the (01-11) hexagonal Sb2Te surface was studied in r2SCAN+rVV10, where its surface formation energy equals 0.5 J m-2.
tetragonal Mg2SeS [P-4m2, no. 115] was studied in HSE06 with spin-orbit coupling, on the junction's k-mesh, where its computed bandgap of the junction crystal including SOC equals 3.72 eV.